Calculated properties

bare TiO₂ anatase (101) surface, O atom (in Cl3MoO; bonded to Mo, and to Ti of the surface) of reacted MoOCl4 (split into Cl3MoO (on O and Ti) and Cl (on Ti)), θ = 0.86 nm⁻²; r²SCAN+rVV10 (remark: other products may be lower); bond length O-Mo 1.70 Å; bond length O-Ti (to the surface) 2.36 Å; height above the adsorbate-free surface's top heavy atom 1.4 Å
hydroxylated bixbyite Y₂O₃(111) substrate with 3.1 × 10¹⁴ bridging OH groups/cm², O atom (in ClMoO2; bonded to Mo, and to Y of the surface; one of 2 alike) of the adsorbed product of the step O-H* + MoO2Cl2 → O-MoO2Cl* + HCl, θ = 0.52 nm⁻²; r²SCAN+rVV10 (remark: the product may have lower forms); bond length O-Mo 1.73 Å; bond length O-Y (to the surface) 2.43 Å; height above the adsorbate-free surface's top heavy atom 0.8 Å
hydroxylated (111) surface of MgO with a bridging OH coverage of 13.1 nm⁻², O atom (in ClMoO2; bonded to Mo; accepting an H bond from O; one of 2 alike) of the adsorbed product of the step O-H* + MoO2Cl2 → O-MoO2Cl* + HCl, θ = 1.09 nm⁻²; r²SCAN+rVV10 (remark: the product may have lower forms); bond length O-Mo 1.70 Å; hydrogen-bond length from H to its acceptor (accepted from O) 2.09 Å; height above the adsorbate-free surface's top heavy atom 2.4 Å
α-cristobalite SiO₂(101) slab with single (Q3) silanols at a coverage of 4.9 nm⁻², O atom (in Cl2H2MoNO; bonded to Mo) of the adsorbed product of the step O-MoOCl3* + NH3 → O-MoOCl2(NH2)* + HCl (earlier: MoOCl4 binds at O-H and loses Cl as HCl), θ = 0.61 nm⁻²; r²SCAN+rVV10 (remark: the product may have lower forms); bond length O-Mo 1.65 Å; height above the adsorbate-free surface's top heavy atom 2.8 Å
hydroxylated hexagonal La₂O₃(0001) with a surface OH concentration of 10.0 × 10¹⁴ cm⁻², O atom (in ClMoO2; bonded to Mo, and to La of the surface; accepting an H bond from O) of the adsorbed product of the step O-H* + MoO2Cl2 → O-MoO2Cl* + HCl, θ = 0.83 nm⁻²; r²SCAN+rVV10 (remark: one of several forms of this termination; the surface is metastable, as it has a lower form; the product may have lower forms); bond length O-Mo 1.75 Å; bond length O-La (to the surface) 2.70 Å; hydrogen-bond length from H to its acceptor (accepted from O) 2.12 Å; height above the adsorbate-free surface's top heavy atom 0.9 Å
bare Pt(111) surface, O atom (in ClMoO2; bonded to Mo) of the adsorbed product of the step MoO2Cl2 → MoO2Cl* + Cl*, θ = 0.94 nm⁻²; r²SCAN+rVV10 (remark: the program warned about the relaxation's electronic state; the product may have lower forms); bond length O-Mo 1.68 Å; height above the adsorbate-free surface's top heavy atom 3.0 Å
bare Si(100) p(2×2) surface with tilted dimers, O atom (in Cl2MoO; bonded to Mo, and to Si of the surface) of reacted MoOCl4 (split into Cl2MoO (on Si) and 2 × Cl (on Si)), θ = 0.85 nm⁻²; r²SCAN+rVV10 (remark: other products may be lower); bond length O-Mo 1.86 Å; bond length O-Si (to the surface) 1.71 Å; height above the adsorbate-free surface's top heavy atom 1.4 Å
bare monoclinic HfO2(001), O atom (in ClMoO2; bonded to Mo, and to Hf of the surface) of reacted MoO2Cl2 (split into ClMoO2 (on Hf and O) and Cl (on Hf)), coverage 0.95 per nm²; r²SCAN+rVV10 (remark: the surface is metastable, as it has a lower form; other products may be lower); bond length O-Mo 1.81 Å; bond length O-Hf (to the surface) 2.01 Å; height above the adsorbate-free surface's top heavy atom 0.8 Å
bare C54-TiSi2(001), O atom (in ClMoO2; bonded to Mo, and to Si and Ti of the surface) of reacted MoO2Cl2 (split into ClMoO2 (on Si and Ti) and Cl (on Ti)), coverage 0.64 per nm²; r²SCAN+rVV10 (remark: the thin slab distorts; the surface is metastable, as it has a lower form; other products may be lower); bond length O-Mo 1.97 Å; bond length O-Si (to the surface) 1.85 Å; bond length O-Ti (to the surface) 2.15 Å; height above the adsorbate-free surface's top heavy atom 1.4 Å
4H-SiC(0001) surface with one OH bonded to each topmost Si atom, O atom (in ClMoO2; bonded to Mo; accepting an H bond from O; one of 2 alike) of the adsorbed product of the step O-H* + MoO2Cl2 → O-MoO2Cl* + HCl, θ = 1.02 nm⁻²; r²SCAN+rVV10 (remark: an idealized termination; the product may have lower forms); bond length O-Mo 1.69 Å; hydrogen-bond length from H to its acceptor (accepted from O) 2.24 Å; height above the adsorbate-free surface's top heavy atom 2.3 Å
pristine wurtzite ZnO(10-10), O atom (in ClMoO2; bonded to Mo) of the adsorbed product of the step MoO2Cl2 → MoO2Cl* + Cl*, θ = 0.75 nm⁻²; r²SCAN+rVV10 (remark: the product may have lower forms); bond length O-Mo 1.66 Å; height above the adsorbate-free surface's top heavy atom 2.8 Å
bare Co(0001) surface, O atom (bonded to Mo, and to 3 Co of the surface) of intact adsorbed MoO2Cl2, θ = 1.19 nm⁻²; r²SCAN+rVV10 (remark: partly dissociated, with a bond stretched by over 18%; at best metastable, as a reacted form is lower); bond length O-Mo 1.91 Å; shortest bond length O-Co (to the surface) 1.97 Å; longest bond length O-Co (to the surface) 2.10 Å; height above the adsorbate-free surface's top heavy atom 1.5 Å
bare Mo(110) surface, O atom (bonded to Mo, and to Mo of the surface) of intact adsorbed MoO2Cl2, θ = 0.89 nm⁻²; r²SCAN+rVV10 (remark: partly dissociated, with a bond stretched by over 18%; at best metastable, as a reacted form is lower); bond length O-Mo 1.93 Å; bond length O-Mo (to the surface) 1.91 Å; height above the adsorbate-free surface's top heavy atom 2.2 Å
bare Ru(0001) surface, O atom (in MoO2; bonded to Mo, and to Ru of the surface) of the adsorbed product of the step MoO2Cl* → MoO2* + Cl* (earlier: MoO2Cl2 dissociates at its bond to Cl), θ = 0.99 nm⁻²; r²SCAN+rVV10 (remark: the product may have lower forms); bond length O-Mo 1.81 Å; bond length O-Ru (to the surface) 2.06 Å; height above the adsorbate-free surface's top heavy atom 2.1 Å
bare W(110), O atom (in MoO2; bonded to Mo, and to 3 W of the surface; one of 2 alike) of the adsorbed product of the step MoO2Cl* → MoO2* + Cl* (earlier: MoO2Cl2 dissociates at its bond to Cl), coverage 0.88 per nm²; r²SCAN+rVV10 (remark: the product may have lower forms); bond length O-Mo 2.17 Å; shortest bond length O-W (to the surface) 2.10 Å; longest bond length O-W (to the surface) 2.19 Å; height above the adsorbate-free surface's top heavy atom 1.4 Å
Si₀.₅Ge₀.₅(100) surface with OH bound to the Si atom and H to the Ge atom of each dimer, on alternating sides of the row, O atom (in Cl2HMoO2; bonded to Mo, and to Si and Ge of the surface) of reacted MoO2Cl2 (split into Cl2MoO (on Ge and H) and O (on Ge and Si)), θ = 0.82 nm⁻²; r²SCAN+rVV10 (remark: one random arrangement of the alloy; other products may be lower); bond length O-Mo 2.20 Å; bond length O-Si (to the surface) 1.68 Å; bond length O-Ge (to the surface) 1.93 Å; height above the adsorbate-free surface's top heavy atom -1.3 Å